First-principles data

| Formula | Symmetry | System | Method | Remark | Result |
|---|---|---|---|---|---|
| L10 PtCd | - | - | RPBE + Boltzmann transport with electron-phonon scattering | the same calculation in r2SCAN missed its lab check on Hall coefficients for a constant mean free path; the functionals disagree on the Hall coefficient's sign | ordinary Hall effect (OHE) coefficient in a weak a-axis magnetic field at 295 K (negative for electrons) -0.801 ×10⁻¹⁰ m³/C; RH (ordinary, B → 0, B ∥ c, T = 295 K, negative if electron-like) 1.33 ×10⁻¹⁰ m³/C; ordinary Hall effect (OHE) coefficient averaged over orientations at 295 K (weak field, negative for electrons) -0.090 ×10⁻¹⁰ m³/C |
| Ni₂ZrSn | Fm3̄m | r2SCAN structure | PBEsol + Boltzmann transport with a constant relaxation time | the same calculation in r2SCAN missed its lab check on Hall coefficients for a constant mean free path | ordinary RH (295 K, B → 0) 1.77 ×10⁻¹⁰ m³/C |
| Li2La2Si3 | Cmcm | r2SCAN structure, axes a < c < b | r²SCAN + Boltzmann transport with a constant relaxation time | this method missed its lab check on Hall coefficients for a constant mean free path; the mean Hall coefficient's sign depends on the scattering that is assumed; so anisotropic that a polycrystal's value can lie far from the mean | ordinary Hall effect (OHE) coefficient in a weak a-axis magnetic field at 295 K (negative for electrons) -22.8 ×10⁻¹⁰ m³/C; ordinary low-field Hall coefficient RH for B ∥ b at 295 K (negative for electrons) 32.6 ×10⁻¹⁰ m³/C; RH (ordinary, B → 0, B ∥ c, T = 295 K, negative if electron-like) 30.9 ×10⁻¹⁰ m³/C; ordinary Hall effect (OHE) coefficient averaged over orientations at 295 K (weak field, negative for electrons) 13.6 ×10⁻¹⁰ m³/C |
| cubic BaPtAs | - | r2SCAN structure | r²SCAN + Boltzmann transport with a constant relaxation time | this method missed its lab check on Hall coefficients for a constant mean free path; without dispersion, so weakly bound layers or chains may lie too far apart; the mean Hall coefficient's sign depends on the scattering that is assumed | ordinary RH (295 K, B → 0) -1.70 ×10⁻¹⁰ m³/C |
| KCu₄As₂ | R3̄m | r2SCAN structure | PBEsol + Boltzmann transport with a constant mean free path | the same calculation in r2SCAN missed its lab check; the mean Hall coefficient's sign depends on the scattering that is assumed; so anisotropic that a polycrystal's value can lie far from the mean; numerically unsure, as it hardly conducts in one direction | ordinary Hall effect (OHE) coefficient in a weak a-axis magnetic field at 295 K (negative for electrons) 16.6 ×10⁻¹⁰ m³/C; RH (ordinary, B → 0, B ∥ c, T = 295 K, negative if electron-like) 4.36 ×10⁻¹⁰ m³/C; ordinary Hall effect (OHE) coefficient averaged over orientations at 295 K (weak field, negative for electrons) 12.5 ×10⁻¹⁰ m³/C |
| Lu₄NiGa₁₂ | Im3̄m | r2SCAN structure | PBEsol + Boltzmann transport with a constant mean free path | the same calculation in r2SCAN missed its lab check; the mean Hall coefficient's sign depends on the scattering that is assumed | ordinary RH (295 K, B → 0) -1.59 ×10⁻¹⁰ m³/C |
| NaMo6Se8 | R-3 | r2SCAN structure | LAK + Boltzmann transport with a constant mean free path | the same calculation in r2SCAN missed its lab check | ordinary Hall effect (OHE) coefficient in a weak a-axis magnetic field at 295 K (negative for electrons) 14.0 ×10⁻¹⁰ m³/C; RH (ordinary, B → 0, B ∥ c, T = 295 K, negative if electron-like) 7.06 ×10⁻¹⁰ m³/C; ordinary Hall effect (OHE) coefficient averaged over orientations at 295 K (weak field, negative for electrons) 11.7 ×10⁻¹⁰ m³/C |
| LaNi₂AsN | Cmcm | r2SCAN structure, axes a < c < b | r²SCAN + spin-orbit coupling + Boltzmann transport with a constant relaxation time | the same calculation in r2SCAN missed its lab check on Hall coefficients for a constant mean free path; a component's sign depends on the scattering that is assumed | ordinary Hall effect (OHE) coefficient in a weak a-axis magnetic field at 295 K (negative for electrons) 0.014 ×10⁻¹⁰ m³/C; ordinary low-field Hall coefficient RH for B ∥ b at 295 K (negative for electrons) 1.13 ×10⁻¹⁰ m³/C; RH (ordinary, B → 0, B ∥ c, T = 295 K, negative if electron-like) -2.46 ×10⁻¹⁰ m³/C; ordinary Hall effect (OHE) coefficient averaged over orientations at 295 K (weak field, negative for electrons) -0.439 ×10⁻¹⁰ m³/C |
| LuAuSi | P6̄m2 | r2SCAN structure | r²SCAN + spin-orbit coupling + Boltzmann transport with a constant mean free path | the same calculation in r2SCAN missed its lab check; the mean Hall coefficient's sign depends on the scattering that is assumed | ordinary Hall effect (OHE) coefficient in a weak a-axis magnetic field at 295 K (negative for electrons) -27.9 ×10⁻¹⁰ m³/C; RH (ordinary, B → 0, B ∥ c, T = 295 K, negative if electron-like) 19.1 ×10⁻¹⁰ m³/C; ordinary Hall effect (OHE) coefficient averaged over orientations at 295 K (weak field, negative for electrons) -12.2 ×10⁻¹⁰ m³/C |
| B19 MoIr | Pmma | axes b < a < c | RPBE + Boltzmann transport with electron-phonon scattering | the same calculation in r2SCAN missed its lab check on Hall coefficients for a constant mean free path | ordinary Hall effect (OHE) coefficient in a weak a-axis magnetic field at 295 K (negative for electrons) 2.79 ×10⁻¹⁰ m³/C; ordinary low-field Hall coefficient RH for B ∥ b at 295 K (negative for electrons) 3.58 ×10⁻¹⁰ m³/C; RH (ordinary, B → 0, B ∥ c, T = 295 K, negative if electron-like) 2.02 ×10⁻¹⁰ m³/C; ordinary Hall effect (OHE) coefficient averaged over orientations at 295 K (weak field, negative for electrons) 2.80 ×10⁻¹⁰ m³/C; phonon-limited Hall mobility at 295 K from direction-averaged transport coefficients 24 cm²/(V s) |
| ZrTiAs | I4/mmm | r2SCAN structure | r²SCAN + spin-orbit coupling + Boltzmann transport with a constant relaxation time | the same calculation in r2SCAN missed its lab check on Hall coefficients for a constant mean free path; so anisotropic that a polycrystal's value can lie far from the mean | ordinary Hall effect (OHE) coefficient in a weak a-axis magnetic field at 295 K (negative for electrons) 17.4 ×10⁻¹⁰ m³/C; RH (ordinary, B → 0, B ∥ c, T = 295 K, negative if electron-like) 1.33 ×10⁻¹⁰ m³/C; ordinary Hall effect (OHE) coefficient averaged over orientations at 295 K (weak field, negative for electrons) 12.1 ×10⁻¹⁰ m³/C |
| ZrCo₃B₂ | P6/mmm | r2SCAN structure | r²SCAN + spin-orbit coupling + Boltzmann transport with a constant relaxation time | the same calculation in r2SCAN missed its lab check on Hall coefficients for a constant mean free path; the lattice has imaginary phonons at 295 K in one or more functionals; the mean Hall coefficient's sign depends on the scattering that is assumed; so anisotropic that a polycrystal's value can lie far from the mean | ordinary Hall effect (OHE) coefficient in a weak a-axis magnetic field at 295 K (negative for electrons) 1.31 ×10⁻¹⁰ m³/C; RH (ordinary, B → 0, B ∥ c, T = 295 K, negative if electron-like) -2.15 ×10⁻¹⁰ m³/C; ordinary Hall effect (OHE) coefficient averaged over orientations at 295 K (weak field, negative for electrons) 0.160 ×10⁻¹⁰ m³/C |
| W₃Ni₂N | P4₁32 | r2SCAN structure | HSE06 + Boltzmann transport with a constant mean free path | the same calculation in r2SCAN missed its lab check | ordinary RH (295 K, B → 0) 5.66 ×10⁻¹⁰ m³/C |
| K₂Au₃ | Immm | r2SCAN structure, axes a < b < c | LAK + Boltzmann transport with a constant relaxation time | the same calculation in r2SCAN missed its lab check on Hall coefficients for a constant mean free path; a component's sign depends on the scattering that is assumed; so anisotropic that a polycrystal's value can lie far from the mean | ordinary Hall effect (OHE) coefficient in a weak a-axis magnetic field at 295 K (negative for electrons) -3.67 ×10⁻¹⁰ m³/C; ordinary low-field Hall coefficient RH for B ∥ b at 295 K (negative for electrons) -4.41 ×10⁻¹⁰ m³/C; RH (ordinary, B → 0, B ∥ c, T = 295 K, negative if electron-like) -0.188 ×10⁻¹⁰ m³/C; ordinary Hall effect (OHE) coefficient averaged over orientations at 295 K (weak field, negative for electrons) -2.76 ×10⁻¹⁰ m³/C |
| La₂BiN | P4/nmm | r2SCAN structure | r²SCAN + spin-orbit coupling + Boltzmann transport with a constant relaxation time | the same calculation in r2SCAN missed its lab check on Hall coefficients for a constant mean free path; without dispersion, so weakly bound layers or chains may lie too far apart; its Fermi surface is small, so slight doping could change this greatly; it has a gap, or nearly one, in some functional, so may be no metal | ordinary Hall effect (OHE) coefficient in a weak a-axis magnetic field at 295 K (negative for electrons) 146 ×10⁻¹⁰ m³/C; RH (ordinary, B → 0, B ∥ c, T = 295 K, negative if electron-like) 54.0 ×10⁻¹⁰ m³/C; ordinary Hall effect (OHE) coefficient averaged over orientations at 295 K (weak field, negative for electrons) 115 ×10⁻¹⁰ m³/C |
| CaPd₂Ge₂ | I4/mmm | r2SCAN structure | HSE06 + Boltzmann transport with a constant mean free path | the same calculation in r2SCAN missed its lab check | ordinary Hall effect (OHE) coefficient in a weak a-axis magnetic field at 295 K (negative for electrons) 0.370 ×10⁻¹⁰ m³/C; RH (ordinary, B → 0, B ∥ c, T = 295 K, negative if electron-like) 1.08 ×10⁻¹⁰ m³/C; ordinary Hall effect (OHE) coefficient averaged over orientations at 295 K (weak field, negative for electrons) 0.605 ×10⁻¹⁰ m³/C |
| LaB₆ | Pm3̄m | r2SCAN structure | r²SCAN + Boltzmann transport with a constant mean free path | this method missed its lab check | ordinary RH (295 K, B → 0) -1.46 ×10⁻¹⁰ m³/C |
| pyrite-type RhSe₂ | Pa3̄ | r2SCAN structure | r²SCAN + spin-orbit coupling + Boltzmann transport with a constant relaxation time | the same calculation in r2SCAN missed its lab check on Hall coefficients for a constant mean free path | ordinary RH (295 K, B → 0) -2.33 ×10⁻¹⁰ m³/C |
| LuCd₃ | Cmcm | r2SCAN structure, axes c < a < b | r²SCAN + spin-orbit coupling + Boltzmann transport with a constant mean free path | the same calculation in r2SCAN missed its lab check; the mean Hall coefficient's sign depends on the scattering that is assumed | ordinary Hall effect (OHE) coefficient in a weak a-axis magnetic field at 295 K (negative for electrons) -0.827 ×10⁻¹⁰ m³/C; ordinary low-field Hall coefficient RH for B ∥ b at 295 K (negative for electrons) 0.225 ×10⁻¹⁰ m³/C; RH (ordinary, B → 0, B ∥ c, T = 295 K, negative if electron-like) 1.61 ×10⁻¹⁰ m³/C; ordinary Hall effect (OHE) coefficient averaged over orientations at 295 K (weak field, negative for electrons) 0.337 ×10⁻¹⁰ m³/C |
| CsCl-type YAu | - | r2SCAN structure | r²SCAN + spin-orbit coupling + Boltzmann transport with a constant relaxation time | the same calculation in r2SCAN missed its lab check on Hall coefficients for a constant mean free path | ordinary RH (295 K, B → 0) 0.522 ×10⁻¹⁰ m³/C |
| LaPt | Cmcm | r2SCAN structure, axes a < c < b | r²SCAN + spin-orbit coupling + Boltzmann transport with a constant mean free path | the same calculation in r2SCAN missed its lab check | ordinary Hall effect (OHE) coefficient in a weak a-axis magnetic field at 295 K (negative for electrons) -0.879 ×10⁻¹⁰ m³/C; ordinary low-field Hall coefficient RH for B ∥ b at 295 K (negative for electrons) -1.12 ×10⁻¹⁰ m³/C; RH (ordinary, B → 0, B ∥ c, T = 295 K, negative if electron-like) -0.730 ×10⁻¹⁰ m³/C; ordinary Hall effect (OHE) coefficient averaged over orientations at 295 K (weak field, negative for electrons) -0.911 ×10⁻¹⁰ m³/C |
| LuNiBC | P4/nmm | r2SCAN structure | LAK + Boltzmann transport with a constant relaxation time | the same calculation in r2SCAN missed its lab check on Hall coefficients for a constant mean free path; a component's sign depends on the scattering that is assumed | ordinary Hall effect (OHE) coefficient in a weak a-axis magnetic field at 295 K (negative for electrons) -7.14 ×10⁻¹⁰ m³/C; RH (ordinary, B → 0, B ∥ c, T = 295 K, negative if electron-like) -1.02 ×10⁻¹⁰ m³/C; ordinary Hall effect (OHE) coefficient averaged over orientations at 295 K (weak field, negative for electrons) -5.10 ×10⁻¹⁰ m³/C |
| delta-Ni₅Ga₃ | - | r2SCAN structure, axes c < a < b | HSE06 + Boltzmann transport with a constant mean free path | the same calculation in r2SCAN missed its lab check; a component's sign depends on the scattering that is assumed | ordinary Hall effect (OHE) coefficient in a weak a-axis magnetic field at 295 K (negative for electrons) -1.56 ×10⁻¹⁰ m³/C; ordinary low-field Hall coefficient RH for B ∥ b at 295 K (negative for electrons) -3.54 ×10⁻¹⁰ m³/C; RH (ordinary, B → 0, B ∥ c, T = 295 K, negative if electron-like) -1.78 ×10⁻¹⁰ m³/C; ordinary Hall effect (OHE) coefficient averaged over orientations at 295 K (weak field, negative for electrons) -2.30 ×10⁻¹⁰ m³/C |
| B2 LaMg | Pm-3m | r2SCAN structure | PBEsol + Boltzmann transport with a constant relaxation time | the same calculation in r2SCAN missed its lab check on Hall coefficients for a constant mean free path | ordinary RH (295 K, B → 0) -1.51 ×10⁻¹⁰ m³/C |